DFT (r2SCAN) gives tetragonal AuBr₄Cl₂CuRb₂ (I4/mmm, no. 139) (at 1.5 GPa) a volume of 28.1 Å³/atom.
PET-MAD-S 1.6 (machine-learned potential) predicts that tetragonal Ba₄O₁₂TiZr₃ (P4/mmm, no. 123) (at 6 GPa) has a volume of 13.8 Å³/atom.